[HSE06 (partly with r2SCAN force constants) + T-matrix and Boltzmann transport] α-Al2O3 in R-3c, interstitial C, charge +4, no free-carrier scattering, 1e20 defects/cm³ (remark: the same calculation in r2SCAN missed its lab check on dopants that give free carriers; the defect's scattering is probably a little low): lattice thermal conductivity at 300 K (perpendicular to c) = 27.5 W/(m K), lattice thermal conductivity at 300 K (along c) = 28.1 W/(m K)
[PBEsol (partly with r2SCAN force constants) + T-matrix and Boltzmann transport] 3C-SiC in F-43m, interstitial Ni, neutral, 1e20 defects/cm³ (remark: the same calculation in r2SCAN missed its lab check; may not be converged in the phonon mesh): lattice thermal conductivity at 300 K (free paths limited by boundaries to 20 nm) = 30.7 W/(m K), lattice thermal conductivity at 300 K (free paths limited by boundaries to 100 nm) = 68.8 W/(m K), lattice thermal conductivity at 300 K (free paths limited by boundaries to 1000 nm) = 113 W/(m K)
[HSE06 (partly with r2SCAN force constants) + T-matrix and Boltzmann transport] GaN, Ti substituting for Ga, charge +1, no free-carrier scattering, 1e20 defects/cm³ (remark: the same calculation in r2SCAN missed its lab check on dopants that give free carriers; the defect's scattering is probably a little low; from a small supercell, whose images affect the defect strongly): lattice thermal conductivity at 300 K (perpendicular to c) = 186 W/(m K), lattice thermal conductivity at 300 K (along c) = 177 W/(m K)
[HSE06 (partly with r2SCAN force constants) + T-matrix and Boltzmann transport] β-Ga2O3, W substituting for Ga, octahedral Ga site, charge +3, no free-carrier scattering, 1e20 defects/cm³, averaged over directions (remark: the same calculation in r2SCAN missed its lab check on dopants that give free carriers; the defect's scattering is probably a little low; the change in the bonds probably reaches beyond the atoms calculated): lattice thermal conductivity at 300 K (with only the defect's force-constant change) = 10.2 W/(m K)
[r2SCAN + T-matrix and Boltzmann transport] ZnInGaO4 in R3m, V_O, ordered model, (1 Ga + 3 Zn)-coordinated O site, neutral, 1e20 defects/cm³ (remark: this method missed its lab check; the real, disordered material conducts heat much less well; a lower structure may have been missed; this charge state may not be the stable one): lattice thermal conductivity at 300 K (perpendicular to c) = 20.6 W/(m K), lattice thermal conductivity at 300 K (along c) = 15.7 W/(m K)
[r2SCAN + T-matrix and Boltzmann transport] diamond cubic Si in Fd-3m, Ni on Si's site, neutral, 1e20 defects/cm³ (remark: this method missed its lab check; the change in the bonds probably reaches beyond the atoms calculated; rough, as its electronic state depends on the k-points; rough, as an atom is too loosely held to be harmonic): lattice thermal conductivity at 300 K (with only the defect's mass change) = 120 W/(m K), lattice thermal conductivity at 300 K (with only the defect's force-constant change) = 42.9 W/(m K)
[r2SCAN + T-matrix and Boltzmann transport] GaAs, interstitial Fe, neutral, 2 unpaired electrons, 1e20 defects/cm³ (remark: this method missed its lab check; leaves out scattering by the defect's spin or reorientation): lattice thermal conductivity at 300 K (with only the defect's force-constant change, as if it had no mass) = 30.3 W/(m K)
[PBEsol (partly with r2SCAN force constants) + T-matrix and Boltzmann transport] Ge, substitutional Ta, charge -1, 2 unpaired electrons, no free-carrier scattering, 1e20 defects/cm³ (remark: the same calculation in r2SCAN missed its lab check on dopants that give free carriers; leaves out scattering by the defect's spin or reorientation; from a small supercell, whose images affect the defect strongly; the host's gap nearly or wholly closes in this functional; sensitive to a small gap between the defect's levels): lattice thermal conductivity at 300 K (free paths limited by boundaries to 20 nm) = 5.37 W/(m K), lattice thermal conductivity at 300 K (free paths limited by boundaries to 100 nm) = 9.34 W/(m K), lattice thermal conductivity at 300 K (free paths limited by boundaries to 1000 nm) = 14.7 W/(m K)
[PBEsol (partly with r2SCAN force constants) + T-matrix and Boltzmann transport] tetragonal rutile SnO2, Er substituting for Sn, charge -1, no free-carrier scattering, 1e20 defects/cm³ (remark: the same calculation in r2SCAN missed its lab check on dopants that give free carriers; the defect's scattering is probably a little low): lattice thermal conductivity at 300 K (perpendicular to c) = 26.1 W/(m K), lattice thermal conductivity at 300 K (along c) = 37.1 W/(m K)
[HSE06 (partly with r2SCAN force constants) + T-matrix and Boltzmann transport] wurtzite AlN in P63mc, Sn on Al's site, charge +1, no free-carrier scattering, 1e20 defects/cm³, averaged over directions (remark: the same calculation in r2SCAN missed its lab check on dopants that give free carriers; the defect's scattering is probably a little low): lattice thermal conductivity at 300 K (with only the defect's force-constant change) = 277 W/(m K)
[PBEsol (partly with r2SCAN force constants) + T-matrix and Boltzmann transport] GaP, interstitial Mg, charge +2, no free-carrier scattering (remark: the same calculation in r2SCAN missed its lab check on dopants that give free carriers; the defect's scattering is probably a little low): lattice thermal conductivity at 300 K (1e17 defects/cm³) = 96.8 W/(m K), lattice thermal conductivity at 300 K (1e18 defects/cm³) = 95.7 W/(m K), lattice thermal conductivity at 300 K (1e19 defects/cm³) = 86.5 W/(m K), lattice thermal conductivity at 300 K (1e20 defects/cm³) = 53.8 W/(m K), lattice thermal conductivity at 300 K (1e21 defects/cm³) = 24.3 W/(m K)
[r2SCAN + T-matrix and Boltzmann transport] diamond (C), substitutional Ag, neutral, 3 unpaired electrons, 1e20 defects/cm³ (remark: this method missed its lab check; leaves out scattering by the defect's spin or reorientation): lattice thermal conductivity at 300 K (free paths limited by boundaries to 20 nm) = 62.7 W/(m K), lattice thermal conductivity at 300 K (free paths limited by boundaries to 100 nm) = 172 W/(m K), lattice thermal conductivity at 300 K (free paths limited by boundaries to 1000 nm) = 329 W/(m K)
[PBEsol (partly with r2SCAN force constants) + T-matrix and Boltzmann transport] BN in F-43m, P on B's site, charge +1, 1 unpaired electron, no free-carrier scattering, 1e20 defects/cm³ (remark: the same calculation in r2SCAN missed its lab check on dopants that give free carriers; leaves out scattering by the defect's spin or reorientation): lattice thermal conductivity at 300 K (with only the defect's mass change) = 517 W/(m K)
[PBEsol (partly with r2SCAN force constants) + T-matrix and Boltzmann transport] wurtzite ZnO in P63mc, P on O's site, charge -1, no free-carrier scattering, 1e20 defects/cm³ (remark: the same calculation in r2SCAN missed its lab check on dopants that give free carriers; the defect's scattering is probably a little low; the change in the bonds probably reaches beyond the atoms calculated): lattice thermal conductivity at 300 K (perpendicular to c) = 30.7 W/(m K), lattice thermal conductivity at 300 K (along c) = 34.4 W/(m K)